Simulation summary

Crystal & Case & Theory & Remark & Isotropic hyperfine interaction constant of the ¹⁷O nucleus [MHz] & Principal ¹⁷O hyperfine coupling constant of smallest magnitude [MHz] & Intermediate-magnitude principal component of the oxygen-17 hyperfine interaction [MHz] & Largest-magnitude ¹⁷O A-tensor principal component [MHz] \\
\hline
InGaZnO$_4$ quenched into the amorphous state at 3 K ps⁻¹ & O atom (neighbours Ga at 1.91 Å (which has 3 O), Ga at 1.99 Å (5 O), Zn at 2.04 Å (4 O), Zn at 2.09 Å (4 O); 2.94 Å from the defect) at an O vacancy (charge +1; the missing O was bonded to 2 Ga and 1 Zn; nearest metals Ga at 1.8 Å, Zn at 2.0 Å, Ga at 2.6 Å, Ga at 3.0 Å and Zn at 3.5 Å) & HSE06 on r²SCAN geometries & not checked against measurements; a learned potential made the glass; this form is never the stable one in HSE06 & -49.4 & -40.9 & -41.2 & -65.9 \\
amorphous Ga-Zn-O with Ga:Zn = 5:1 & O atom (neighbours Ga at 1.81 Å (which has 4 O), Zn at 1.90 Å (4 O), Zn at 1.97 Å (5 O); 2.46 Å from the defect) at an O vacancy holding two H (charge +1; as unbonded H and H on metal; the missing O was bonded to 3 Ga; nearest metals Ga at 1.7 Å, Ga at 2.1 Å, Ga at 2.5 Å, Ga at 3.0 Å and Ga at 3.4 Å) & HSE06 on r²SCAN geometries & a learned potential made the glass; this form is never the stable one in HSE06 & -18.9 & -9.5 & -9.5 & -37.8 \\
amorphous 2:1:1 indium-gallium-zinc oxide & O atom (neighbours Ga at 1.84 Å (which has 4 O), Zn at 2.00 Å (4 O), In at 2.27 Å (5 O), In at 2.29 Å (5 O); 2.46 Å from the defect) at an O vacancy (charge +1; the missing O was bonded to 3 In and 1 Ga; nearest metals In at 1.9 Å, In at 2.0 Å, Ga at 2.4 Å, In at 2.8 Å and Zn at 3.3 Å) & DFT (r2SCAN) & not checked against measurements; a learned potential made the glass; it may ionize in a larger cell; this form is never the stable one in HSE06 & -65.0 & -57.6 & -57.8 & -79.5 \\
amorphous 1:3:6 indium-gallium-zinc oxide & O atom (neighbours Ga at 1.82 Å (which has 3 O), Ga at 2.01 Å (5 O), In at 2.28 Å (6 O), Zn at 2.28 Å (4 O); 5.49 Å from the defect) at an O vacancy (charge +1; the missing O was bonded to 1 Ga and 3 Zn; nearest metals Zn at 2.1 Å, Zn at 2.2 Å, Zn at 2.5 Å, Ga at 2.5 Å and Ga at 3.1 Å) & DFT (r2SCAN) & not checked against measurements; a learned potential made the glass; this form is never the stable one in HSE06 & -21.3 & -8.7 & -9.0 & -46.3 \\
Ga$_2$O$_3$ in the amorphous phase & O atom (neighbours Ga at 1.86 Å (which has 4 O), Ga at 1.88 Å (4 O), Ga at 1.92 Å (2 O); 2.72 Å from the defect) at an O vacancy holding one H (charge 0; as H on metal; the missing O was bonded to 2 Ga; nearest metals Ga at 1.2 Å, Ga at 2.2 Å, Ga at 3.2 Å, Ga at 3.5 Å and Ga at 3.5 Å) & LAK on r²SCAN geometries & not checked against measurements; a learned potential made the glass; this form is never the stable one in HSE06 & -53.0 & -47.4 & -47.7 & -64.0 \\
amorphous In-Zn-O with In:Zn = 1:1 & O atom (neighbours Zn at 1.99 Å (which has 4 O), In at 2.22 Å (5 O), In at 2.24 Å (6 O), In at 2.24 Å (6 O); 2.52 Å from the defect) with the most spin in its sphere at interstitial H (charge 0; as H on metal; nearest metals Zn at 1.7 Å, Zn at 1.8 Å, In at 2.4 Å, Zn at 3.2 Å and In at 3.3 Å) & DFT (r2SCAN) & a learned potential made the glass; the structure isn't a minimum in HSE06; this form is never the stable one in HSE06 & -29.2 & -3.0 & -3.4 & -81.3 \\
amorphous In-Zn-O with In:Zn = 1:2 & O atom (neighbours Zn at 1.96 Å (which has 4 O), Zn at 1.97 Å (4 O), Zn at 2.01 Å (4 O), Zn at 2.02 Å (4 O); 2.6 Å from the defect) at interstitial H (charge 0; as H on metal; nearest metals Zn at 1.7 Å, In at 2.4 Å, Zn at 2.8 Å, In at 2.9 Å and Zn at 3.1 Å) & HSE06 on r²SCAN geometries & a learned potential made the glass; the structure isn't a minimum in HSE06; this form is never the stable one in HSE06 & -23.6 & -7.3 & -7.4 & -56.2 \\
amorphous 1:4:1 indium-gallium-zinc oxide & O atom (neighbours Ga at 1.80 Å (which has 3 O), Ga at 1.86 Å (4 O), In at 2.60 Å (6 O); 2.96 Å from the defect) at an O vacancy (charge +1; the missing O was bonded to 1 In and 2 Ga; nearest metals Ga at 1.8 Å, Ga at 1.9 Å, In at 2.2 Å, Ga at 3.0 Å and Ga at 3.2 Å) & LAK on r²SCAN geometries & not checked against measurements; a learned potential made the glass; this form is never the stable one in HSE06 & -31.2 & -17.8 & -18.2 & -57.6 \\